[r²SCAN-D4//ωB97X-D3(BJ)] the gas-phase ion-pair formation e⁻ + SnH3(OH) → SnH3⁺ + OH⁻ + e⁻ (remark: not checked against measurements): thermochemical threshold at 0 K = 9.83 eV
[DFT (PBEsol)] HfO₂ (polar orthorhombic Pca2₁) doped with Ni on 6.25% of the cation sublattice and charge-balanced by vacancies on 3.12% of O sites, zero stress, single Hf₃₀Ni₂O₆₂ SQS, homogeneous polarization switching via the tetragonal phase (remark: the same calculation in r2SCAN+rVV10 missed its lab check; the tetragonal structure is distorted; real films switch at far lower fields): Ec,int from the path's maximum slope, forward direction = 24.9 MV/cm, backward intrinsic coercive field (maximum-slope estimate from the switching path) = 15.3 MV/cm
[rev-vdW-DF2] the reaction CH3C(C)CCH3* → CH3C(C)CCH2* + H* on Ru/Si-terminated CsCl-type RuSi(110): length of the breaking C-H bond in the transition state = 1.68 angstrom, ν_imag of the transition state (magnitude, slab frozen) = 693 cm-1, net atomic Bader charges summed over the adsorbate in the transition state = -1.83 e, zero-point vibrational energy correction to the forward reaction barrier = -0.14 eV
[RPBE] (115)[11̄0] symmetric tilt boundary of C11b-WSi₂ (remark: not checked against measurements; the work of separation may be too high; may not be converged): work of separation = 2.83 J/m^2
[transition-state theory on r²SCAN+rVV10] amorphous SiO2 with 4.1 OH per nm², carrying the product of O-H* + Mo(C6H6)2 → O-Mo(C6H6)(C6H6·H)*, reaction Mo(C6H6)(C6H6·H)* + H2 → Mo(C6H6·H)(H2)* + C6H6 (with further changes of bonds, with the co-reactant's H-H bond parted), surface cell area 1.45 nm², p = 10 Pa (remark: not checked against measurements; a lower path may exist; from a constrained structure, not a true saddle; one patch of a glass that a learned potential made; other bonds change too; the precursor's own reaction is doubtful; the slab has a lower form; with estimated vibrations): log10 of the net turnover frequency in s⁻¹ at 150 °C, neglecting competing reactions = -10.0, log10 of the net turnover frequency in s⁻¹ at 250 °C, neglecting competing reactions = -7.4, log10 of the net turnover frequency in s⁻¹ at 350 °C, neglecting competing reactions = -5.6, log10 of the net turnover frequency in s⁻¹ at 450 °C, neglecting competing reactions = -4.4
[optB88-vdW//rev-vdW-DF2] MoH2(cyclo[CCHCHCHCH])Cp adsorbed on Si-terminated hexagonal MoSi2(10-11) (remark: the same calculation in rev-vdW-DF2 missed its lab check): formation energy relative to Mo(s), CH₄(g) and H₂(g) = 9.62 eV
[r²SCAN-D4//ωB97X-D3(BJ)] the gas-phase ion-pair formation e⁻ + In(NEtMe)3 → In(NEtMe)2⁻ + NEtMe⁺ (rearranged) + e⁻ (remark: not checked against measurements): thermochemical threshold at 0 K = 5.45 eV
[HSE06 on r²SCAN+rVV10 geometries] monoclinic (P21/c) ZrO2 with Sc on 6.25% of the cation sites and compensating vacancies on 1.56% of the O sites, clamped to the polar phase's (001) plane at 0% biaxial strain, in its own lowest orientation, one quasi-random Zr30Sc2O63 cell (remark: not checked against measurements): theoretical Eg (counting any defect levels) = 5.0 eV
[r²SCAN+rVV10] a free-standing (010) film of 6 cation layers cut from monoclinic (P21/c) Hf0.5Zr0.5O2, Hf and Zr in alternate planes, at +1.5% biaxial strain, bare (remark: not checked against measurements): in-plane normal stress of the equally strained bulk along the 5.18 Å lattice vector (positive in tension) = 4.06 GPa, in-plane stress σ orthogonal to the 5.18 Å cell vector (bulk reference at the same strain, + tensile, − compressive) = 2.91 GPa, magnitude of the in-plane shearing stress parallel to the cell's 5.18 Å side in a bulk crystal under identical strain = 0.94 GPa, surface stress σs parallel to the 5.18 Å side of the cell (+ tensile, − compressive) = 2.26 N/m, surface stress in the in-plane direction orthogonal to the 5.18 Å edge of the surface cell (positive values tensile) = 7.47 N/m, magnitude of the surface shear stress along the 5.18 Å cell edge = 0.30 N/m
[rev-vdW-DF2] MoHO2Br adsorbed on Mo(110) (remark: this method missed its lab check; some starts fell apart, so it may be short-lived): formation energy w.r.t. Mo(s) + HBr(g) + H₂O(g) + H₂(g) = -4.46 eV
[PBEsol on HSE06 geometries] beta-Si₃N₄, Fe in an interstitial position, charge q = -2, electron spin 1, symmetry ≈ Cs: total net spin on iron atoms = 2.10 electrons, total net spin on nitrogen atoms = 0.08 electrons, total net spin on silicon atoms = -0.17 electrons
[PBE0-D3(BJ)//ωB97X-D3(BJ)] gas-phase oxidative addition Ru(chd)(CO)2 + HI → RuH(chd)I(CO)2, chd: 1,3-cyclohexadiene (remark: the same calculation in ωB97M-V missed its lab check on transition metals' reaction enthalpies; a species has a lower, rearranged form; the path may end in a higher isomer of the product): ΔH_rxn at 298 K = -142.4 kJ/mol
[HISS] defect complex of Mg_Ga and H near the interface of amorphous Al₂O₃ on amorphous InGaZnO₄, 2.3 Å into the a-InGaZnO₄ from interface 1 (remark: one site in one model; not checked against measurements): E_bind of H (isolated-atom reference, positive = stable against loss of the atom), same charge 0 with and without the atom = 5.33 eV, binding energy of H relative to a free H atom (positive if bound), Fermi level at the CBM of amorphous InGaZnO₄ = 3.40 eV
[r2SCAN meta-GGA] cubic Sc₂O₃, defect pair of substitutional N on the O site and a Sc vacancy, charge +2, C1 symmetry, local vibrational mode: the highest of 3: fraction of the mode's kinetic energy localized on the defect's N atom = 0.51, fraction of the mode's kinetic energy on one O atom 1.26 Å from the defect N atom = 0.34, fraction of the mode's kinetic energy on one O atom 1.27 Å from the defect N atom = 0.14, angle of the mode eigenvector to a ⟨111⟩ axis at the defect's nitrogen atom = 11 degrees
[BEEF-vdW on rev-vdW-DF2 geometries] adsorbate-free Au(111) surface, ordered monolayer of the thiol C18H38S (R-SH → RS* + ½ H2, R = octadecyl), coverage 3.92 molecules nm⁻², 2 per surface cell (remark: not checked against measurements; without the metal adatoms that real thiolates bind; without the herringbone reconstruction): energy of reaction per attached molecule starting from the unfunctionalised substrate and the gas (negative if downhill) = -1.15 eV
[r²SCAN+rVV10] disordered RuO2 layer on Ru(0001), with 3.8 OH per nm² (a model of ruthenium's native oxide), reaction SiMe3(NMe2) → SiC5H15N(H)* (in which the surface's O-H bond parts, with what it took from the surface in brackets; SiMe3(NMe2) = (dimethylamino)trimethylsilane), 1.57 nm² cell (remark: one patch of a glass that a learned potential made): product-state length of the newly formed N–H bond = 1.05 angstrom
[PBE0-D3(BJ)] gas-phase reaction Si(NMe2)3(dmae) → Si(NMe2)3 + dmae, dmae: 2-dimethylaminoethoxo: length of the Si-O bond to the dissociating ligand before dissociation = 1.646 angstrom, length of the Si-N bond to the dissociating ligand before dissociation = 3.882 angstrom, total Wiberg-Mayer bond index to the leaving ligand = 0.73, k_rel (relaxed force constant) of the bond undergoing dissociation = 433 N/m, QTAIM charge of the leaving ligand in the reactant = -0.83 e, vertical electronic dissociation energy (unrelaxed fragments) = 515 kJ/mol
[DD-PBE0] substitutional F at the O site in a-InGaZnO with In:Ga:Zn = 2:1:3, O site with original O–In bond lengths of 2.15, 2.18, 2.22 and 2.28 Å, EF at the CBM, referenced to ½F₂ and ½O₂ (remark: a learned potential made the glass; not checked against measurements; one site in one model): energy required to form the defect in charge state +1 = -1.08 eV
[ωB97M-V/SMD//B3LYP-D4] neutral hydrolysis of the Si-N bond in the silicon oxynitride cluster model Si(NHSiH₃)(OSiH₃)(OH)-NHSiH₃ in water, associative reaction in pure water with 3 more waters included explicitly (remark: this method missed its lab check): ΔE_elec of the product complex vs. separated reactants = -65.6 kJ/mol
[r²SCAN on r²SCAN+rVV10 geometries] Sc_Al–V_N complex at the 180° (213̄0) domain wall in wurtzite AlN, IDB* with kinks 2.5 u.c. apart, migration step = shift of the existing kinks, q = +1, r1 = (0.333, 0.667, 0), r2 = (0.333, 0.667, 0.5) (fractional, nonpolar parent cell), A_wall = 82 Å² per defect (remark: not checked against measurements): intrinsic domain-wall motion barrier (no defect) for the same wall area = 1.027 eV
[DD-r²SCAN] 4H-SiC, defect pair of substitutional Cl on the C site and a C vacancy, both defect sites at hexagonal (h) C positions, net magnetization 0 μB in charge state +1 and 1 μB in charge state 0: configuration-coordinate difference ΔQ between the q = +1 and q = 0 equilibrium geometries = 1.52 amu^½ Å, maximum displacement of any atom between the q = +1 and q = 0 geometries = 0.26 angstrom
[r²SCAN on HSE06 geometries] wurtzite GaN, defect pair of substitutional Ge on the Ga site and a Ga vacancy, charge +1, spin 3/2, about C1 symmetry, nucleus: Ga with 4 N at 1.93 to 1.94 Å, 1.93 Å from the atom with the most spin (remark: the ground state is unsure): ⁶⁹Ga quadrupole coupling constant = 9.54 MHz, net spin within the atom's Voronoi cell = -0.005 electrons
[r²SCAN-D4/SMD//B3LYP-D4 with no outer waters and a literature proton hydration energy] aqueous protolytic equilibrium [Au(OH)(H₂O)₃]²⁺ ⇄ [Au(OH)₂(H₂O)₂]⁺ + H⁺ (remark: the same calculation in ωB97M-V/SMD missed its lab check; the method's mean absolute error on like measurements is 4.0 log units): acid dissociation constant (pKa) at 25 °C = -11.6
[B2GP-PLYP-D3(BJ)//ωB97X-D3(BJ)] reaction Ru(CO)₂(N₂)(g) → Ru(CO)(N₂)(g) + CO(g) (remark: not checked against measurements): energy required to break the bond at T = 0 K = 2.10 eV
[r²SCAN+rVV10] an SnS-type monolayer of SnSe, at +4% biaxial strain, relaxed from a polar start (remark: not checked against measurements): valence band maximum relative to the vacuum above (at 0.76 of the way from Γ to X) = -5.071 eV, conduction band minimum relative to the vacuum above (at 0.80 of the way from Γ to X) = -3.414 eV
[r2SCAN meta-GGA] amorphous gallium zinc oxide with an atomic Ga:Zn ratio of 1:2, Zn atom (bonded to 4 O; 3.95 Å from the defect) at an O vacancy holding one H (charge -1; as H on metal; the missing O was bonded to 1 Ga and 3 Zn; nearest metals Zn at 1.5 Å, Zn at 1.6 Å, Zn at 1.8 Å, Zn at 2.0 Å and Zn at 3.3 Å) (remark: not checked against measurements; a learned potential made the glass; metals trap two of the electrons, and in HSE06 such forms are almost never as stable as charge +1; without the cell's charged background, about 0.2 eV higher per unit of positive charge; with the core hole its sign may differ): initial-state ΔBE(Zn 1s) vs. the Zn mean in the defect-free film = -0.01 eV, initial-state contribution to the Zn 1s binding energy shift, referenced to the same atom with no defect present = 0.16 eV
[RPBE//rev-vdW-DF2] CCCC adsorbed on Ni-terminated δ-Ni₂Si(100) (axes b < a < c) (remark: the same calculation in rev-vdW-DF2 missed its lab check): formation energy ΔEf with respect to gaseous CH₄ and H₂ = 8.92 eV
[RPBE//rev-vdW-DF2] reaction Ir(EtCp)(cod)(g) + AlCl3(g) + 6 H2(g) → IrAl(s) + 15/2 C2H4(g) + 3 HCl(g), cod: 1,5-cyclooctadiene (remark: this method missed its lab check, putting depositions too far uphill): electronic energy of reaction = 1.56 eV, Gibbs reaction energy at 200 °C, all gases at 1 bar each = -1.07 eV, Gibbs reaction energy at 300 °C, all gases at 1 bar each = -1.69 eV, Gibbs reaction energy at 400 °C, all gases at 1 bar each = -2.29 eV
[RPBE on rescaled rev-vdW-DF2 geometries] Ga substituting for one Ru atom in the first layer of the Ru(101̄0) surface (remark: the same calculation in rev-vdW-DF2 missed its lab check on pure metals): energy change on replacing one ruthenium atom with gallium drawn from gaseous GaH₃ less 3/2 H₂, the removed atom going to solid ruthenium = -2.73 eV, segregation energy relative to the equivalent site 4.6 Å below the surface (negative if this site is favored) = -1.57 eV
[rev-vdW-DF2] the reaction HCl* + O* → OH* + Cl* on Al/Ni-terminated NiAl(110): length of the breaking Cl-H bond in the transition state = 1.41 angstrom, H-O separation at the saddle point for the nascent bond = 1.49 angstrom, ν_imag of the transition state (magnitude, slab frozen) = 91 cm-1, net atomic Bader charges summed over the adsorbate in the transition state = -1.55 e, zero-point vibrational energy correction to the forward reaction barrier = 0.00 eV
[rev-vdW-DF2] reaction SiHCH₃(a) → SiCH₃(a) + H(a) on PtSi(011), Si termination, b < a < c axis convention (remark: this method missed its lab check): forward barrier Ea,fwd, referenced to the adsorbed reactant = 0.39 eV
[r²SCAN+rVV10] short-circuited HfN(111)/wz-Al₀.₆₇Sc₀.₃₃N(0001)/HfN(111) heterostructure with each electrode terminated by its Hf plane, single-domain film of 8 cation layers, zigzag-chain ordering of the minority cation, abrupt interfaces, rocksalt HfN coherently strained to the film (remark: not checked against measurements; a band edge is near the Fermi level in r2SCAN+rVV10, so carriers may spill into the film): P⊥(mid-film)/P⊥(bulk) = 97 %